Simulation summary

Task: estimate the r2SCAN meta-GGA result for In3ClF2 (space group P213).
Answer: crystal density 4.74 g/cm3, energy relative to competing phases 81 meV per atom and E_coh 3.20 eV/atom

Task: estimate the r2SCAN meta-GGA result for barium zincate (space group P3₁21).
Answer: crystal density 5.80 g/cm3, energy relative to competing phases -11 meV per atom and E_coh 4.56 eV/atom

In experiments on SiO2 (phase not stated), the density is 2.65 g/cm³ (crystalline) and the cohesive energy is 433 kcal/mol, or 6.26 eV per atom.
Q: What does r2SCAN meta-GGA give for silica (space group I-43m)?
A: The crystal density is 1.78 g/cm3, the energy relative to competing phases is 16 meV per atom and the E_coh is 6.46 eV/atom.

Task: estimate the r2SCAN meta-GGA result for BeGa₅SiBAs₈ (space group P-42m).
Answer: crystal density 5.05 g/cm3, energy relative to competing phases 64 meV per atom and E_coh 3.55 eV/atom